{"compound": "CsKCo2O4", "space_group": "P4mm, tetragonal", "method": "r²SCAN+U", "site magnetic moment (max.) [Bohr magnetons]": 2.70, "μ_0M_s [T]": 0.00}
{"compound": "Sn5As2Te8", "space_group": "P-3m1, trigonal", "method": "r²SCAN+rVV10", "formation energy per atom [eV/atom]": -0.17}
{"compound": "PtSeS", "space_group": "P3m1", "method": "r²SCAN+D4", "calculated bandgap [eV]": 0.38}
{"compound": "Ir2TeI4", "space_group": "P-1, triclinic", "method": "HSE06", "calculated lowest direct bandgap [eV]": 1.95}
{"compound": "CrV2O4", "space_group": "I4_1md, tetragonal", "method": "r2SCAN", "formation energy per atom [eV/atom]": -2.42}
{"compound": "UW2B6", "space_group": "R-3m, rhombohedral", "method": "r2SCAN", "shear modulus G [GPa]": 249, "E [GPa]": 578}
{"compound": "MnFe5Al4", "space_group": "P4/m", "method": "PBEsol", "volume per atom [Å³ per atom]": 11.2}
{"compound": "Mn2TiRuO6", "space_group": "P-1, triclinic", "method": "r²SCAN+U", "calculated bandgap [eV]": 0.00}
{"compound": "NaBF4 (sodium fluoroborate)", "space_group": "Cc, monoclinic", "lab value": "NaBF4 (phase not stated): density = 2.47 g/cm³ (298 K, orthorhombic crystals)", "method": "PBE", "D_calc [g cm⁻³]": 1.36, "energy relative to competing phases [meV atom⁻¹]": 26, "cohesive energy of the solid [eV/atom]": 4.92}
{"compound": "Ba2AgSbO6", "space_group": "Fm-3m, cubic", "method": "r2SCAN", "calculated bandgap [eV]": 0.00}
{"compound": "Ba2Co3O8", "space_group": "P-1", "method": "r²SCAN+U", "volume per atom [Å³ per atom]": 13.8}
{"compound": "Lu3PS3", "space_group": "Pm-3m", "method": "HSE06", "calculated bandgap [eV]": 0.95}
{"compound": "Cs2SrMn4As4", "space_group": "I4/mmm, tetragonal", "method": "r²SCAN+rVV10", "site magnetic moment (max.) [Bohr magnetons]": 3.94, "μ_0M_s [T]": 0.00, "E(lowest non-FM order) − E(FM) [meV per magnetic atom]": -407}
{"compound": "Ho5Ni3Si", "space_group": "Pnma, orthorhombic", "method": "a learned potential, on a structure that the potential relaxed and DFT didn't", "equilibrium volume V_0 from ML force field relaxation only (no DFT relaxation) [Å³ per atom]": 20.98, "energy of formation ΔE_f from a machine-learned interatomic potential at the geometry optimized with that potential rather than DFT [eV/atom]": -0.479, "ΔE_MLIP vs. competing phases (MLIP-relaxed, not DFT-relaxed) [meV atom⁻¹]": 44}
{"compound": "CuGaSeS", "space_group": "I212121", "lab value": "CuGaSeS (I-42d): optical gap = 1.92 eV (absorption)", "method": "HSE06", "calculated lowest direct bandgap [eV]": 1.76, "D_calc [g cm⁻³]": 4.95, "energy relative to competing phases [meV atom⁻¹]": 9}
{"compound": "PaRuSb", "space_group": "F-43m, cubic", "method": "r2SCAN", "net magnetization [Bohr magnetons per atom]": 0.00}
{"compound": "anti-Ruddlesden–Popper Ba4As2O", "space_group": "I4/mmm, tetragonal", "method": "AFQMC on cohesion (with the RPA's size correction)", "auxiliary-field QMC cohesive energy E_coh [eV/atom]": 4.01, "fraction of the cohesive energy due to electron correlation [%]": 41}
{"compound": "ScTaO4 (scandium tantalate)", "space_group": "P-1, triclinic", "method": "r2SCAN", "volume per atom [Å³ per atom]": 10.9}
{"compound": "HgAu2Se2", "space_group": "Cmce, orthorhombic", "method": "r²SCAN+rVV10, harmonic", "min. optical phonon freq. at Γ (DFT-r2SCAN, neg. if imag.) [cm^-1]": 8, "ω_max(Γ) (r2SCAN, no LO-TO splitting) [cm^-1]": 240, "softest cell-doubling zone-boundary phonon in r2SCAN (imaginary frequencies given as negative) [cm^-1]": -7, "frequency of the leading phonon instability in r²SCAN (negative, 0 if no mode is unstable) [cm^-1]": -7, "r²SCAN maximum phonon frequency ω_max [cm^-1]": 246}
{"compound": "Li2Ag2O3", "space_group": "P-1, triclinic", "method": "r2SCAN", "net magnetization [Bohr magnetons per atom]": 0.00}
{"compound": "BaSrBe4As4", "space_group": "P4/mmm, tetragonal", "method": "HSE06", "calculated lowest direct bandgap [eV]": 0.73}
{"compound": "CsLi2Mg2Sn2", "space_group": "R-3m, rhombohedral", "method": "r2SCAN", "formation energy per atom [eV/atom]": -0.28}
{"compound": "La2AuZn2Si", "space_group": "P-6m2, hexagonal", "method": "r2SCAN", "formation energy per atom [eV/atom]": -0.66}
{"compound": "Gd(OH)3", "space_group": "P63/m", "method": "r²SCAN+rVV10", "calculated bandgap [eV]": 4.25}